Simulation summary

r2SCAN molecular dynamics gives the recoil ejection of HCl from the surface of α-quartz SiO2(0001) with 9.7 geminal silanols per nm², then modified (added HCl: 0.7 per nm²) (kick along the outward normal to the group HCl as a whole, which has no covalent bonds to the surface and whose Cl is outermost, 1.44 nm² cell at 0 K) (remark: not checked against measurements) a threshold recoil energy of 0.391 eV and a ratio of the threshold recoil energy to the frozen-atom removal energy of 0.71.
LAK on r2SCAN geometries predicts that an O atom (bonded to 2 In, 1 Ga and 1 Zn; 3.03 Å from the defect) at interstitial H (charge -1; as a hydroxyl; nearest metals Zn at 2.4 Å, Zn at 2.5 Å, Zn at 2.6 Å, In at 2.6 Å and Ga at 2.8 Å) in amorphous InGaZnO4 (remark: such values missed their lab check; a learned potential made the glass; it may ionize in a larger cell; metals trap two of the electrons, and in HSE06 such forms are almost never as stable as charge +1) has a quadrupole coupling C_Q of ¹⁷O of 1.69 MHz.